With SCAN, we obtain for ScGaAl₂N₄ (P3m1) (-0.5% uniaxial strain along [0001]) an energy difference ΔE with respect to the unstrained lattice of 0.224 meV per atom and a uniaxial stress σ (positive in tension) of -1.213 GPa.
With GFN1-xTB (tight binding), we obtain for 6H-SiC (+2.4% biaxial strain in the (0001) plane) an energy difference ΔE with respect to the unstrained lattice of 19.08 meV per atom and an average in-plane stress (tensile positive) of 10.84 GPa.
Calculations on monoclinic WO₃ (P2₁/c) (+1% uniaxial strain along [010]) with PET-MAD-S 1.6 (machine-learned potential) yield an energy difference ΔE with respect to the unstrained lattice of 0.161 meV per atom and a uniaxial stress σ (positive in tension) of 0.519 GPa.
Calculations on WPt₂ (Immm) (+1% biaxial strain in the (001) plane) with EAM (force field) yield an energy difference ΔE with respect to the unstrained lattice of 2.321 meV per atom and an average in-plane stress (tensile positive) of 2.281 GPa.
With r2SCAN meta-GGA, we obtain for cubic BAs (F-43m) (+1.5% uniaxial strain along [001]) an energy difference ΔE with respect to the unstrained lattice of 2.536 meV per atom and a uniaxial stress σ (positive in tension) of 3.974 GPa.
Calculations on wurtzite ZnO (P63mc) (-2% biaxial strain in the (10-10) plane) with PBEsol+U yield an energy difference ΔE with respect to the unstrained lattice of 6.392 meV per atom and an average in-plane stress (tensile positive) of -4.379 GPa.
With r2SCAN+D4, we obtain for AsSeCl (P3m1) (+1.5% biaxial strain in the (0001) plane) an energy difference ΔE with respect to the unstrained lattice of 3.312 meV per atom and an average in-plane stress (tensile positive) of 1.529 GPa.
Calculations on YPd (Cmcm) (+1.2% uniaxial strain along [010]) with MEAM (force field) yield an energy difference ΔE with respect to the unstrained lattice of 1.806 meV per atom and a uniaxial stress σ (positive in tension) of 2.183 GPa.